Calculated properties

NbCoIrZn [F-43m], 193Ir Mössbauer spectrum by r2SCAN meta-GGA → Ir IS vs. Ir metal 1.14 mm/s, ΔEQ(Ir) -0.15 mm/s, Vzz at the Ir nucleus -0.97 ×10²¹ V/m², EFG asymmetry parameter η at the Ir site 0.00
NbIrZnO6 [P4_2nm, tetragonal], 193Ir Mössbauer parameters by r2SCAN meta-GGA → Ir IS vs. Ir metal -0.20 mm/s, ΔEQ(Ir) 3.29 mm/s, Vzz at the Ir nucleus 21.2 ×10²¹ V/m², EFG asymmetry parameter η at the Ir site 0.14
GaIrCoTi [F-43m, cubic], 193Ir Mössbauer parameters by r2SCAN meta-GGA → Ir IS vs. Ir metal 0.83 mm/s, ΔEQ(Ir) -0.13 mm/s, Vzz at the Ir nucleus -0.87 ×10²¹ V/m², EFG asymmetry parameter η at the Ir site 0.00
Ir2Ba3NaO9 [P6_3/mmc, hexagonal], 193Ir Mössbauer parameters by r2SCAN meta-GGA → Ir IS vs. Ir metal 0.62 mm/s, ΔEQ(Ir) -2.28 mm/s, Vzz at the Ir nucleus -14.8 ×10²¹ V/m², EFG asymmetry parameter η at the Ir site 0.00